Computed values

Formula, Space group, Functional, Result, experiment
B2CV2, "R-3m, rhombohedral", r2SCAN, V/N 8.3 Å^3/atom, -
NbWHSe4, P-6m2, "r²SCAN, averaged at 300 K", average hole effective mass 1.47 m₀, -
O6Sr2TeZn, "C2/m, monoclinic", r2SCAN, mass per unit volume 6.13 g/cm³; formation energy with respect to competing phases 6 meV/atom; cohesive energy 4.67 eV/atom, -
Al3CTi, "P4/mmm, tetragonal", "r²SCAN, from the optical spectrum", free-carrier plasma energy 6.31 eV, -
N3NaSi2, "Cmc21, orthorhombic", HSE06, calculated direct gap Eg^dir 5.89 eV, -
antimony selenobromide, "Pnma, orthorhombic", HSE06, calculated energy band gap 1.89 eV, "band gap 1.92 eV (single crystal, photoconductivity spectrum)"
AlNiZr, "P-62m, hexagonal", r²SCAN+rVV10, "transport spin polarisation Pt (negative for minority spin) 0.0 %; r.m.s. velocity on the Fermi surface 3.96 10⁵ m/s; minimum directional plasma frequency 1.13 eV; bulk resistivity times mean free path, ρ0λ 24.6 10⁻¹⁶ Ω m²; ρλ along the best axis 9.4 10⁻¹⁶ Ω m²; highest ρλ among the transport axes 130.6 10⁻¹⁶ Ω m²", -
BeC2N4Zn, "C222, orthorhombic", evGW0 from PBE, minimum direct band gap (evGW0) 6.29 eV, -